Calculated properties

| Compound | Symmetry | Functional | Remark | E_f [eV atom⁻¹] |
|---|---|---|---|---|
| La2LuAlO6 | R-3 | LDA | doubtful: it includes the strain energy of another functional's geometry | -3.76 |
| Ni2CuAgC8N8 | Amm2 | r2SCAN+rVV10 | - | 0.44 |
| CaNiPb | P4/nmm | OFR2 | - | -0.31 |
| rhombohedral Cd2Zn5Te7 | R3m, #160 | GGA-PBEsol | - | -0.38 |
| rhombohedral LaYS2 | R3m, #160 | r²SCAN | - | -2.33 |
| trigonal Sc2O2Se | P-3m1, #164 | GGA-PBEsol | - | -3.02 |
| monoclinic TlSeO3F | P2_1/m, #11 | r²SCAN | - | -1.07 |
| hexagonal RbBaSb | P6_3/mmc, #194 | LDA | - | -0.74 |
| rhombohedral GeNb3C3Sn | R3m, #160 | PET-OMAD-S (machine-learned potential) | - | 0.40 |
| cubic MgLaYAl | F-43m, #216 | rev-vdW-DF2 | - | -0.28 |
| orthorhombic WMo2Si6 | C222, #21 | r²SCAN | - | -0.37 |
| cubic MgLiCuZn | F-43m, #216 | r²SCAN | - | -0.04 |